{"formula": "ordered In0.75Al0.25Sb", "sg": "R3m, #160", "xc": "PET-OMAD-S (machine-learned potential)", "formation energy [eV/atom]": -0.08}
{"formula": "InGa5P5Sb", "sg": "P3m1", "xc": "GGA-PBEsol", "volume [Å³/atom]": 22.3}
{"formula": "Sc3TiAu4", "sg": "P4/mmm, #123", "xc": "MACE-MPA-0 (machine-learned potential)", "remark": "without LO-TO splitting", "highest zone-center phonon frequency [cm-1]": 202}
{"formula": "ordered Zr0.25Hf0.75C", "sg": "Cmmm, #65", "case": "constrained to the ZrTa3C4 lattice", "xc": "BLYP", "calculated band gap [eV]": 0.00}
{"formula": "TiZrMoIr", "sg": "F-43m, #216", "xc": "TPSS", "volume [Å³/atom]": 16.4}
{"formula": "Sr2IrBiO6", "sg": "P-1, #2", "xc": "HSE", "remark": "not the ground state; doubtful", "calculated band gap [eV]": 0.89}
{"formula": "Li6SbO5I", "sg": "F-43m, #216", "case": "constrained to the Li6PO5I lattice", "xc": "r²SCAN", "remark": "without LO-TO splitting", "highest zone-center phonon frequency [cm-1]": 790}
{"formula": "CsPbTlCl6", "sg": "P312, #149", "xc": "HSE", "calculated band gap [eV]": 3.00}
{"formula": "TaNb2MoP4", "sg": "P3m1", "xc": "PET-OMAD-S (machine-learned potential)", "shear modulus (Hill average) [GPa]": 106.3, "Young's modulus (Hill average) [GPa]": 268.6, "elastic constant C11 [GPa]": 258.4, "elastic constant C12 [GPa]": 115.1, "elastic constant C13 [GPa]": 156.8, "elastic constant C33 [GPa]": 383.9}
{"formula": "Cs2SCl6", "sg": "Fm-3m", "xc": "GGA-PBEsol", "formation energy [eV/atom]": -1.13}
{"formula": "PdCu4Sb", "sg": "F-43m, #216", "case": "pressurized to 4 GPa", "xc": "MACE-MPA-0 (machine-learned potential)", "lowest optical phonon at the zone centre (negative if imaginary) [cm⁻¹]": 56.41}
{"formula": "K2WOCl5", "sg": "I4mm, #107", "xc": "BLYP", "remark": "doubtful: it includes the strain energy of another functional's geometry", "formation energy [eV/atom]": -1.76}